DFT results

Calculations on monoclinic Sn$_2$GeN$_4$ [P2$_1$/m] with GGA-PBEsol yield a V/N of 15.2 Å³ per atom.